Simulation summary

Crystal, Space group, Method, Result
Na2CaUO4, P2/m, r2SCAN+U, Js 0.20 T
NaTbF4, I41/amd, r²SCAN, electron band mass 0.56 m_0